Simulation summary

elementary step Zn(C2H5)Cl* + * → Zn(C2H5)* + Cl* on Ru(0001)
functional: harmonic transition-state theory on RPBE//rev-vdW-DF2
remark: no saddle, as the path falls straight to the products; a reactant or product has no intact minimum
base-10 logarithm of the per-site reverse rate constant in s⁻¹ at 300 °C and unit coverages: 4.1

*O3 → *O2 + *O on Ir(111) predosed with oxygen to 5.8 atoms nm⁻², 1.03 nm² cell
functional: harmonic transition-state theory on RPBE//rev-vdW-DF2
remark: no saddle was found on the path
base-10 logarithm of the per-site reverse rate constant in s⁻¹ at 300 °C and unit coverages: 0.1
log10 γ (reaction probability per gas-phase collision with the surface, no blocking by the layer, 300 °C): 0.0

surface step MoO(CH3)Cl2* + H* → MoOCl2* + CH4* on the (110) face of molybdenum
functional: harmonic transition-state theory on rev-vdW-DF2
remark: this method missed its lab check on barriers; a lower path, on which other bonds change too, may exist; the barrier may be far too high, as the path may not begin at the reactant's lowest pose; further bonds break past the saddle
base-10 logarithm of the per-site reverse rate constant in s⁻¹ at 300 °C and unit coverages: -0.1

the reaction SiCl3N(CH3)2* → N(CH3)2* + SiCl3* on Si-terminated tetragonal MoSi2(112)
functional: harmonic transition-state theory on RPBE//rev-vdW-DF2
remark: a lower path, on which other bonds change too, may exist; only an estimate, as no saddle converged
base-10 logarithm of the per-site reverse rate constant in s⁻¹ at 300 °C and unit coverages: -7.4
log10 of the reactive sticking coefficient at 300 °C: -16.6

the reaction SiI2* → SiI* + I* on Si-terminated NbSi2(10-12)
functional: harmonic transition-state theory on r²SCAN+rVV10//rev-vdW-DF2
remark: the same calculation in rev-vdW-DF2 missed its lab check on barriers; a pose with a barely broken bond is lower
base-10 logarithm of the per-site reverse rate constant in s⁻¹ at 300 °C and unit coverages: 2.8

surface reaction SiH4* → SiH3* + H* over Rh(111) in the presence of 1.9 adsorbed acac groups per nm², 1.57 nm² cell, acac: acetylacetonate
functional: harmonic transition-state theory on r²SCAN+rVV10//rev-vdW-DF2
remark: the same calculation in rev-vdW-DF2 missed its lab check on clean surfaces' barriers; an adsorbed state may be short-lived; the saddle is mainly another motion than the bond's breaking; the slab's lower magnetic state isn't used
base-10 logarithm of the per-site reverse rate constant in s⁻¹ at 300 °C and unit coverages: -8.0

the reaction CHOH* → HCO* + H* on Al-terminated Al3Ta(110)
functional: harmonic transition-state theory on rev-vdW-DF2
remark: this method missed its lab check on barriers; a lower minimum than the products' lies just after the saddle
base-10 logarithm of the per-site reverse rate constant in s⁻¹ at 300 °C and unit coverages: 3.7

surface-mediated loss of the CH3N(CH3)CH2CH(CH2)O ligand, Cu(CH3N(CH3)CH2CH(CH2)O)* → Cu* + CH3N(CH3)CH2CH(CH2)O*, on Al-terminated θ-CuAl2(001)
functional: harmonic transition-state theory on optB88-vdW//rev-vdW-DF2
remark: the same calculation in rev-vdW-DF2 missed its lab check on barriers; the surface itself rearranges
base-10 logarithm of the per-site reverse rate constant in s⁻¹ at 300 °C and unit coverages: 7.0

SiClI3* → SiI3* + Cl* on the Si/Ti-terminated C54-TiSi2(131) surface (lattice parameters a < b < c)
functional: harmonic transition-state theory on RPBE//rev-vdW-DF2
remark: it probably has a faster way to split; only an estimate, as no saddle converged; a reactant or product has no intact minimum
base-10 logarithm of the per-site reverse rate constant in s⁻¹ at 300 °C and unit coverages: -3.5

the reaction SiH3I* → SiH3* + I* on Si-terminated MnP-type RhSi(011) (axes b < a < c)
functional: harmonic transition-state theory on RPBE//rev-vdW-DF2
remark: no saddle was found on the path
base-10 logarithm of the per-site reverse rate constant in s⁻¹ at 300 °C and unit coverages: 4.9
log10 of the reactive sticking coefficient at 300 °C: -4.6

reaction Ti(CH3CH(CH3)O)2(NH)* + H* → Ti(CH3CH(CH3)O)(NH)* + CH3CH(CH3)OH* on N/Ti-terminated TiN(100)
functional: harmonic transition-state theory on optB88-vdW//rev-vdW-DF2
remark: the same calculation in rev-vdW-DF2 missed its lab check on barriers; the saddle is only one stage's, and another may be higher; a lower minimum than the products' lies just after the saddle; DFT didn't follow the whole path
base-10 logarithm of the per-site reverse rate constant in s⁻¹ at 300 °C and unit coverages: 11.2

elementary step HBr* + O* → OH* + Br* on Mo3Si(110) with Si termination
functional: harmonic transition-state theory on RPBE//rev-vdW-DF2
remark: no saddle was found on the path
base-10 logarithm of the per-site reverse rate constant in s⁻¹ at 300 °C and unit coverages: 2.9

CNH(ads) → NH(ads) + C(ads) on Si-terminated TaSi2(10-12)
functional: harmonic transition-state theory on RPBE//rev-vdW-DF2
remark: the surface itself rearranges; the barrier may be far too high, as the path may not begin at the reactant's lowest pose
base-10 logarithm of the per-site reverse rate constant in s⁻¹ at 300 °C and unit coverages: -0.6

*Mo(NH3)Br2 → *MoBr2 + *NH3 on β-Mo2N(001) (Mo/N-terminated)
functional: harmonic transition-state theory on RPBE//rev-vdW-DF2
remark: the program warned about an electronic state
base-10 logarithm of the per-site reverse rate constant in s⁻¹ at 300 °C and unit coverages: 5.5

Co(CH2CHCH)(CO)3(a) → Co(CO)3(a) + CH2CHCH(a) on the cobalt (0001) surface
functional: harmonic transition-state theory on rev-vdW-DF2
remark: this method missed its lab check on barriers; a ligand is bound by another atom than usual; the saddle is mainly another motion than the bond's breaking
base-10 logarithm of the per-site reverse rate constant in s⁻¹ at 300 °C and unit coverages: 9.0

the reaction Al(CH3)2I* → Al(CH3)I* + CH3* on Al-terminated γ-TiAl(110)
functional: harmonic transition-state theory on rev-vdW-DF2
remark: this method missed its lab check on barriers; a reactant or product has no intact minimum
base-10 logarithm of the per-site reverse rate constant in s⁻¹ at 300 °C and unit coverages: 11.5

reaction cyclo[C(CCH)CCHCHCH]* → cyclo[C(C)CCHCHCH]* + CH* on Ni/Si-terminated NiSi(111)
functional: harmonic transition-state theory on RPBE//rev-vdW-DF2
remark: the surface itself rearranges; a much lower path may exist
base-10 logarithm of the per-site reverse rate constant in s⁻¹ at 300 °C and unit coverages: 0.2

surface reaction Ti(C2H5)Br3_ads → TiBr3_ads + C2H5_ads on Al3Ti(110), Al termination
functional: harmonic transition-state theory on optB88-vdW//rev-vdW-DF2
remark: the same calculation in rev-vdW-DF2 missed its lab check on barriers; the program warned about an electronic state
base-10 logarithm of the per-site reverse rate constant in s⁻¹ at 300 °C and unit coverages: 9.3

the reaction SiI* + H* → HI* + Si* on Si-terminated IrSi(011) (axes b < a < c)
functional: harmonic transition-state theory on optB88-vdW//rev-vdW-DF2
remark: the same calculation in rev-vdW-DF2 missed its lab check on barriers; no saddle, and the path may rise further
base-10 logarithm of the per-site reverse rate constant in s⁻¹ at 300 °C and unit coverages: 12.2

the reaction NH3* + I* → NH2* + HI* on Si-terminated TiSi(210) (axes b < c < a)
functional: harmonic transition-state theory on optB88-vdW//rev-vdW-DF2
remark: the same calculation in rev-vdW-DF2 missed its lab check on barriers
base-10 logarithm of the per-site reverse rate constant in s⁻¹ at 300 °C and unit coverages: 11.5

the reaction Sc(cyclo[CCHCHCHCH])* → Sc* + cyclo[CCHCHCHCH]* on Al/Sc-terminated Al3Sc(111) precovered with 13.8 Al per nm², 1.16 nm² cell
functional: harmonic transition-state theory on optB88-vdW//rev-vdW-DF2
remark: the same calculation in rev-vdW-DF2 missed its lab check on clean surfaces' barriers; DFT didn't follow the whole path
base-10 logarithm of the per-site reverse rate constant in s⁻¹ at 300 °C and unit coverages: 8.8

reaction AlH2(acac)* → AlH(acac)* + H* on Al/Co-terminated CoAl(110), acac: acetylacetonate
functional: harmonic transition-state theory on rev-vdW-DF2
remark: this method missed its lab check on barriers
base-10 logarithm of the per-site reverse rate constant in s⁻¹ at 300 °C and unit coverages: 11.9
log10 of the reactive sticking coefficient at 300 °C: 0.0

reaction Si2H6* → 2 SiH3* on Si-terminated ZrSi2(021) (axes c < a < b)
functional: harmonic transition-state theory on r²SCAN+rVV10//rev-vdW-DF2
remark: the same calculation in rev-vdW-DF2 missed its lab check on barriers; DFT didn't follow the whole path
base-10 logarithm of the per-site reverse rate constant in s⁻¹ at 300 °C and unit coverages: -5.5
log10 of the reactive sticking coefficient at 300 °C: -0.5

reaction between adsorbed Al(CH3CH(CH2)CH3)3Cl and adsorbed Rh(CO)2 that produces adsorbed Al(CH3CH(CH2)CH3)2Cl and adsorbed Rh(CH3CH(CH2)CH3)(CO)2 on RhAl(110) terminated by aluminum and rhodium
functional: harmonic transition-state theory on rev-vdW-DF2
remark: this method missed its lab check on barriers; an adsorbate has partly split
base-10 logarithm of the per-site reverse rate constant in s⁻¹ at 300 °C and unit coverages: 0.1